Simulation summary

An ordered monolayer of the phosphonic acid C8H19O3P (R-PO(OH)2 → RPO3H* + H*, R = octyl, H* on a surface anion) on β-Ga2O3, clean (010) surface (surface density 4.37 molecules per nm², 3 in each cell) was studied in rev-vdW-DF2 (remark: this kind of calculation missed its lab check; such tilts were far too large; protons moved, so the layer isn't quite the equation's product), where its average tail tilt angle from the surface normal equals 36 °. Within rev-vdW-DF2, an ordered monolayer of the phosphonic acid C6H7O3P (R-PO(OH)2 → RPO3* + H2, R = phenyl) on bare Al(111) surface (surface density 4.15 molecules per nm², 2 in each cell) (remark: this kind of calculation missed its lab check; such tilts were far too large) is found to have an average tail tilt angle from the surface normal of 1 °. Within rev-vdW-DF2, an ordered monolayer of the phosphonic acid C4H11O3P (R-PO(OH)2 → RPO3H* + ½ H2, R = butyl) on bare Nb(110) surface (surface density 5.21 molecules per nm², 2 in each cell) (remark: this kind of calculation missed its lab check; such tilts were far too large) is found to have an average tail tilt angle from the surface normal of 19.5 °. An ordered monolayer of the phosphonic acid C6H7O3P (R-PO(OH)2 → RPO3H* + ½ H2, R = phenyl) on bare Ni(111) surface (surface density 3.85 molecules per nm², 2 in each cell) was studied in rev-vdW-DF2 (remark: this kind of calculation missed its lab check; such tilts were far too large), where its average tail tilt angle from the surface normal equals 32.5 °. An ordered monolayer of the alkyne C10H18 (R-C≡CH → RCC* + ½ H2, R = octyl) on bare Rh(111) surface (surface density 4.6 molecules per nm², 2 in each cell) was studied in rev-vdW-DF2 (remark: this kind of calculation missed its lab check; such tilts were far too large), where its average tail tilt angle from the surface normal equals 36.5 °. An ordered monolayer of the thiol C7H8S (R-SH → RS* + ½ H2, R = benzyl) on bare Ta(110) surface (surface density 3.72 molecules per nm², 2 in each cell) was studied in rev-vdW-DF2 (remark: this kind of calculation missed its lab check; such tilts were far too large; a ring has leant over, and binds through its carbons), where its average tail tilt angle from the surface normal equals 76 °. An ordered monolayer of the thiol C12H23F3S (R-SH → RS* + H*, R = 12,12,12-trifluorododecyl, H* on a surface anion) on clean wurtzite ZnO(10-10) (surface density 3.98 molecules per nm², 2 in each cell) was studied in rev-vdW-DF2 (remark: this kind of calculation missed its lab check; such tilts were far too large), where its average tail tilt angle from the surface normal equals 46 °. Within rev-vdW-DF2, an ordered monolayer of the phosphonic acid C12H11O3P (R-PO(OH)2 → RPO3H* + ½ H2, R = biphenyl-4-yl) on bare (110)-oriented RuAl surface (surface density 3.99 molecules per nm², 2 in each cell) (remark: this kind of calculation missed its lab check; r2SCAN+rVV10's magnetism here may be an artefact; such tilts were far too large) is found to have an average tail tilt angle from the surface normal of 14 °. An ordered monolayer of the carboxylic acid C7H6O2 (R-COOH → RCOO* + ½ H2, R = phenyl) on bare Pt(111) (4.28 molecules per nm², 2 per cell) was studied in rev-vdW-DF2 (remark: this kind of calculation missed its lab check; such tilts were far too large), where its average tail tilt angle from the surface normal equals 9 °. Within rev-vdW-DF2, an ordered monolayer of the amine C4H11N (R-NH2 → RNH2*, R = butyl) on bare (110)-oriented NiAl surface (surface density 3.46 molecules per nm², 2 in each cell) (remark: this kind of calculation missed its lab check; such tilts were far too large) is found to have an average tail tilt angle from the surface normal of 64 °.